compound & system & functional & remark & result \\
\hline
gaseous AlCl2Br & name: bromodichloroaluminium & PBE0-D3(BJ)//ωB97X-D3(BJ) & not checked against measurements & electron affinity (vertical) 0.26 eV; electron affinity E(optimized neutral) − E(optimized anion) 1.51 eV; vertical detachment energy (VDE) of the anion 2.71 eV \\
low quartz (SiO$_2$) & carbon incorporated on the oxygen sublattice (C$_\text{O}$), lowest-energy configuration for each charge state & HSE06 hybrid DFT & not checked against measurements & relaxation volume at charge -1, Fermi level at the top of the valence band 9.8 Å^3; charge-state -1 relaxation volume, Fermi level pinned to the conduction band edge -7.1 Å^3 \\